Formula & Symmetry & Case & Functional & Result \\
\hline
TaVN & P-3m1, No. 164 & - & hybrid DFT (HSE06) & DOS within ~0.2 eV of EF 0.449 states/eV per atom \\
Y3Pt2Ga & P4/mmm, No. 123 & - & r2SCAN+D3(BJ) & DOS within ~0.2 eV of EF 0.537 states/eV per atom \\
Sn3CdO4 & Amm2, No. 38 & - & vdW-DF3-opt2 & DOS within ~0.2 eV of EF 0.049 states/eV per atom \\
Ag3B & P6322, No. 182 & - & vdW-DF-cx & DOS within ~0.2 eV of EF 0.150 states/eV per atom \\
V4GaGeC2 & P-6m2, No. 187 & - & HSE12 & DOS within ~0.2 eV of EF 0.269 states/eV per atom; G_VRH 125.5 GPa; polycrystalline Young's modulus (Hill) 313.8 GPa; elastic modulus C11 331.6 GPa; elastic modulus C12 105.0 GPa; elastic modulus C13 170.6 GPa \\
Pb2Ge3 & R3m, No. 160 & cell parameters taken from Sn2Ge3 & hybrid DFT (HSE06) & DOS within ~0.2 eV of EF 0.063 states/eV per atom \\
SrMg2InSn & I4mm & +3.6% shear strain between [110] and [001] & HISS+SOC & DOS within ~0.2 eV of EF 0.206 states/eV per atom; E_strained − E_unstrained 4.074 meV per atom; shear stress 1.289 GPa \\
Ti3W5 & Im-3m & - & DFT (LDA) & DOS within ~0.2 eV of EF 1.211 states/eV per atom \\
TaTiCN & P-6m2, No. 187 & cell parameters taken from TaWCN & DFT (PBEsol) & DOS within ~0.2 eV of EF 0.773 states/eV per atom \\
WMoIrCo & Pmmm, No. 47 & - & DFT (LDA) & DOS within ~0.2 eV of EF 0.552 states/eV per atom; average vF 5.930 10⁵ m/s \\
ordered YTe0.5Se0.5 & R3m, No. 160 & -1.5% [11-20] uniaxial strain & DFT (PBEsol) & DOS within ~0.2 eV of EF 0.201 states/eV per atom; E_strained − E_unstrained 1.596 meV per atom; σ_uniaxial (tensile > 0) -1.300 GPa \\
ScPdZn & Cmcm & - & OFR2 & DOS within ~0.2 eV of EF 0.568 states/eV per atom \\